DFT-HSE06 gives a Si dangling bond (backed by two O and one Si) with B in place of the Si near the interface of SiO2 on Si(110) (1.4 Å into the amorphous SiO2 from interface 1) (remark: one site in one model; not checked against measurements) a passivation reaction energy (negative if exothermic) exchanging atoms with α-rhombohedral B and Si (Fermi level at mid-gap of Si) of -1.01 eV.
DFT-r2SCAN gives boron substituting for a threefold-coordinated silicon atom bonded to three nitrogen atoms close to the interface of SiO2 on Si3N4 (at a depth of 6.8 Å in amorphous Si3N4 from interface 1) (remark: one site in one model; not checked against measurements) a passivation reaction energy (negative if exothermic) exchanging atoms with α-rhombohedral B and Si (Fermi level at mid-gap of amorphous Si3N4) of -0.88 eV.